monoclinic zirconium oxide, C–Ti defect pair (CO–TiZr), charge +1, spin 1/2, on the O site with 3 Zr at a mean 2.09 Å, about C1 symmetry, nucleus: O with 1 C at 1.37 Å, 1 Ti at 2.06 Å and 2 Zr at 2.38 to 2.61 Å, 1.37 Å from the atom with the most spin | DFT-HSE06 (remark: this charge is never the stable one) | isotropic ¹⁷O hyperfine coupling a -15.4 MHz | axial ¹⁷O hyperfine coupling b (A∥ = a + 2b) -19.4 MHz | quadrupole coupling eQVzz/h of ¹⁷O -6.64 MHz | field-gradient asymmetry η 0.15 | net spin on the atom (in its Voronoi cell) 0.118 electrons | net s spin on the atom (in its PAW sphere) 0.002 electrons
α-aluminium oxide, Mo interstitial defect (Mo_i), charge +2, spin 1, about S6 symmetry, nucleus: O with 4 Al at 1.87 to 1.97 Å, 4.25 Å from the atom with the most spin, mean of 6 alike | DD-PBE0 on HSE06 geometries | isotropic ¹⁷O hyperfine coupling a -0.47 MHz | axial ¹⁷O hyperfine coupling b (A∥ = a + 2b) -0.22 MHz | quadrupole coupling eQVzz/h of ¹⁷O 2.25 MHz | net spin on the atom (in its Voronoi cell) 0.001 electrons
monoclinic HfO2 (P21/c), Br on O's site, charge +2, spin 1/2, on the O site with 3 Hf at a mean 2.08 Å, about C1 symmetry, nucleus: O with 3 Hf at 2.08 to 2.14 Å, 5.29 Å from the atom with the most spin | DFT-HSE06 (remark: this charge is never the stable one) | isotropic ¹⁷O hyperfine coupling a -5.33 MHz | axial ¹⁷O hyperfine coupling b (A∥ = a + 2b) -3.85 MHz | quadrupole coupling eQVzz/h of ¹⁷O 2.28 MHz | field-gradient asymmetry η 0.35 | net spin on the atom (in its Voronoi cell) 0.025 electrons | net s spin on the atom (in its PAW sphere) 0.001 electrons
β-gallia (C2/m, #12), Au incorporated on the Ga sublattice (AuGa), charge -1, spin 1/2, on the Ga site with 6 O at a mean 2.00 Å, about C1 symmetry, nucleus: O with 3 Ga at 1.85 to 2.05 Å and 1 Au at 2.25 Å, 2.25 Å from the atom with the most spin | PBEsol on HSE06 geometries | isotropic ¹⁷O hyperfine coupling a -62.1 MHz | axial ¹⁷O hyperfine coupling b (A∥ = a + 2b) -15.7 MHz | quadrupole coupling eQVzz/h of ¹⁷O -2.45 MHz | net spin on the atom (in its Voronoi cell) 0.101 electrons